DFT results

DFT (r2SCAN) predicts that SnZnY2N4 in Pm has a mean electron mass of 0.13 electron masses. DFT (r2SCAN) predicts that KSnH in P21/m has a mean electron mass of 0.16 electron masses. optB88-vdW predicts that ZnSnMg2O4 in Pmm2 has a mean electron mass of 0.36 electron masses. DFT (r2SCAN) gives GaCuMgSe3 in Cm a mean electron mass of 0.13 electron masses. DFT (r2SCAN) gives CaK2I3Br in Cm (remark: doubtful) a mean electron mass of 0.77 electron masses. DFT (LDA) predicts that CaTlInBr3Cl in Cm (remark: doubtful: it relaxed to a cell whose proportions differ from the given one's by over 8%) has a mean electron mass of 0.55 electron masses. mBJ predicts that AlIn2P2Sb in Cm has a mean electron mass of 0.13 electron masses. DFT (LDA) gives TaIn3S4 in I-43m a mean electron mass of 0.57 electron masses. AM05 gives Na2Mg2PSb in P4mm a mean electron mass of 0.19 electron masses. hybrid DFT (HSE06) gives CdHgZn5S7 in R3m a mean electron mass of 0.19 electron masses. optB88-vdW predicts that Cu2CaSiTe4 in I-42m has a mean electron mass of 0.58 electron masses. DFT (PBEsol) predicts that TiPbTeO6 in P312 has a mean electron mass of 0.64 electron masses. HISS gives WMoBaK2O8 in R3m (remark: doubtful) a mean electron mass of 3.80 electron masses. DFT (r2SCAN) gives NbAlO4 in I4_1md a mean electron mass of 2.00 electron masses. TM gives Ca3SiO5 in P-43m a mean electron mass of 0.43 electron masses. MVS predicts that MgHg5S5Se in Cm has a mean electron mass of 0.13 electron masses. DFT (r2SCAN) predicts that ordered In0.25Al0.25Ga0.5Sb in I-4 has a mean electron mass of 0.04 electron masses. DFT (r2SCAN) predicts that NaAgPbCdCl6 in R3 (remark: doubtful) has a mean electron mass of 0.93 electron masses. DFT (LDA) gives Li2CaSiSe4 in I-4 (remark: doubtful) a mean electron mass of 0.64 electron masses. r²SCAN+rVV10 predicts that CuCoS2 in P21/m (remark: doubtful) has a mean electron mass of 0.49 electron masses. DFT (PBEsol) gives In4HgP4Se in R3m (remark: doubtful: the gap is so narrow that the bands may be inverted) a mean electron mass of 0.03 electron masses. DFT (PBEsol) predicts that LiGdO2 in R-3m has a mean electron mass of 0.44 electron masses. DFT (PBEsol) gives BaCsAs in P4/nmm a mean electron mass of 0.26 electron masses. r²SCAN+D3(BJ)-ATM predicts that Al2GaAs3 in Cmc2_1 has a mean electron mass of 0.21 electron masses.